Calculated properties

formula & space group & system & theory & work function [eV] & expt. \\
\hline
(001) AuBiTe surface & #198 & 13.8 Å film & HSE12s & 4.4 & - \\
(11$\bar{2}$0) Zr$_4$AsN$_2$S surface & #187 & 5.1 Å film & GGA-PBEsol & 3.5 & - \\
SrPdZnSn$_2$ & - & (100)-oriented film, about 9 Å thick (on the ordered crystal's own axes) & MS-B86bl & 3.8 & - \\
(10$\bar{1}$0) Ca$_3$ZnAl$_3$Sn$_2$ surface & #189 & 6.3 Å film & GGA-PBEsol & 3.5 & - \\
(110) Mn$_2$FeSn surface & #216 & 8.4 Å film & LDA & 4.3 & - \\
YbNi2Si2 & I4/mmm & (100) surface, 3.9 Å film & HSE & 4.0 & - \\
Sc3RhIn3Sn2 & P-62m & (10-10) surface, 19.0 Å film & GGA-PBEsol & 3.9 & - \\
(110) Ti$_4$IrAu surface & #123 & 4.3 Å film & BLYP & 3.8 & - \\
(110) V$_5$CoPt$_4$ surface & #123 & 5.6 Å film & GGA-PBEsol & 4.8 & - \\
(11$\bar{2}$0) C40 vanadium disilicide surface & - & 9.8 Å film & r²SCAN & 4.3 & VSi2 (P6222): work function = 3.2 eV (298 K) \\
Pd2PtGe2 & Cmc21 & (010) surface, 6.8 Å film & MS-B86bl & 4.4 & - \\
(11$\bar{2}$0) CoNi surface & #187 & 7.3 Å film & LDA & 4.4 & - \\